HgPb2I3Cl (Cm) by MACE-MPA-0 (machine-learned potential) → incompressibility 5 GPa
In₃P₂Sb (Imm2, no. 44) by PET-MAD-S 1.6 (machine-learned potential) → incompressibility 56 GPa
ordered Sn₀.₅Si₀.₅O₂ (C222₁, no. 20) by DFT-PBEsol → incompressibility 10 GPa
MgScPtCu (F4̄3m, no. 216) by DFT (r2SCAN) → incompressibility 115 GPa
YLuGe2O7 (C2) by MACE-MPA-0 (machine-learned potential) → incompressibility 126 GPa
Lu₂MnNi₃Ge₄ (C222, no. 21) by DFT-PBEsol → incompressibility 139 GPa
Cu₂GaBSe₄ (I4̄, no. 82) by SevenNet-l3i5+D3(BJ) (machine-learned potential) → incompressibility 70 GPa
KGaSi (P6̄m2, no. 187) by GAM → incompressibility 33 GPa
B2 ScCu by DFT-PBEsol → incompressibility 98 GPa
YAlO₂S (P4mm, no. 99) by PET-OMAD-S (machine-learned potential) → incompressibility 118 GPa
ordered GaP₀.₆As₀.₄ (Imm2, no. 44) by PET-MAD-S 1.6+D3(BJ) (machine-learned potential) → incompressibility 74 GPa
TiPdAg₂ (Pmmn, no. 59) by DFT-PBEsol → incompressibility 151 GPa
MgHg3STe3 (Amm2) by PET-OMat-S (machine-learned potential) → incompressibility 36 GPa
ScWN₃ (Pm, no. 6) by DFT-PBEsol → incompressibility 155 GPa
Ti₅WC₃ (P3m1, no. 156) by DFT-PBEsol → incompressibility 168 GPa
Pd4AuCu (P4/mmm) by DFT-PBEsol → incompressibility 194 GPa
NaLiBe₂As₂ (P3̄m1, no. 164) by PET-OMat-S (machine-learned potential) → incompressibility 45 GPa
Ta7W (Cmmm) by hybrid DFT (HSE06) → incompressibility 214 GPa
LuScAs₂O₈ (I4̄, no. 82) by DFT-PBEsol → incompressibility 169 GPa
ZrTiAg (I4mm, no. 107) by DFT-PBEsol → incompressibility 118 GPa
PdNiSi (P4₂/mmc, no. 131) by DFT-PBEsol → incompressibility 183 GPa
Hg3ZnS3Te (R3m) by Stillinger-Weber (force field) → incompressibility 66 GPa
Au₇Cu (Fmmm, no. 69) by DFT-PBEsol → incompressibility 173 GPa
Ti4AuSiC2 (P-6m2) by DFT-PBEsol → incompressibility 177 GPa